compound & symmetry & case & theory & remark & result \\
\hline
Cd2 Hg1 Se2 Te1(100) surface & Imm2 & thickness t = 11.0 Å & HSE06 & - & surface energy 0.22 J/m² \\
Li2 Tl1 & Cmcm & Ag atom occupying a Tl lattice site, sublattice concentration 1/12 & r²SCAN & - & density of states within about 0.4 eV of the Fermi level 0.280 states/eV per atom \\
Cu1 Rh4 Zn3 & I4/mmm & neutral antisite Rh on the Cu sublattice, supercell size: 32 atoms, reference: pure elements & PET-OMAD-S (machine-learned potential) & - & defect formation energy 0.12 eV \\
Zn2NI & Pnma & (001) surface, 11.8 Å film & HISS & - & ionization potential 7.11 eV \\
Al1 Y1 & Cmcm & - & LDA & - & density of states within about 0.2 eV of the Fermi level 1.201 states/eV per atom; mean Fermi velocity 2.667 10⁵ m/s \\
Au12 Cu1 In3 & Amm2 & neutral In-site vacancy (site 2 of 2), periodic cell with 32 atoms & vdW-DF3-opt1 & - & density of states within about 0.4 eV of the Fermi level 0.321 states/eV per atom \\
Ag1 As1 Ga2 Se2(100) surface & I$\bar{4}$m2 & thickness t = 6.0 Å & vdW-DF3-opt2 & doubtful: it includes the strain energy of another functional's geometry & surface energy 0.58 J/m² \\
Ge2 Nb1 & P3$_2$12 & vanadium atom occupying a Nb lattice site, sublattice concentration 1/9 & r²SCAN & - & lattice constant a 4.959 Å; lattice constant c 6.754 Å; mean distance from the doped site to its 10 nearest neighbours 2.756 Å; change in volume per atom -1.071 % \\